Calculated properties

PET-OMat-S (machine-learned potential) predicts that the (110) surface of Co1 Ni1 Si2 (Pmm2, orthorhombic) (thickness t = 4.4 Å) has a γ$_{surf}$ of 1.16 J/m². AM05 gives the (100) surface of MnP-type FeP (Pnma, orthorhombic) (thickness t = 10.2 Å) (remark: not the ground state; doubtful: it includes the strain energy of another functional's geometry) a γ$_{surf}$ of 3.04 J/m². DFT-PBEsol gives the (110) surface of B6 Ca1 (Pm-3m, cubic) (thickness t = 11.7 Å) a γ$_{surf}$ of 3.11 J/m². As measured, Fe (phase not stated) has a mean surface energy of 2.1 J/m² (generally measured just below melting point). MACE-MPA-0 (machine-learned potential) gives the (111) surface of Fe (Fm-3m) (9.8 Å film) a γ$_{surf}$ of 2.39 J/m². DFT-PBE gives the (110) surface of antifluorite Li2S (Fm-3m) (8.1 Å film) a γ$_{surf}$ of 0.50 J/m². PET-MAD-S 1.6 (machine-learned potential) gives the (11-20) surface of Hg2 La1 (P6/mmm, hexagonal) (thickness t = 7.5 Å) a γ$_{surf}$ of 0.79 J/m². DFT-PBEsol predicts that the (101) surface of PtS (P42/mmc) (9.0 Å film) has a γ$_{surf}$ of 0.94 J/m². PET-OMat-S (machine-learned potential) gives the (100) surface of Be3Ni (I4/mmm) (6.3 Å film) a γ$_{surf}$ of 2.33 J/m².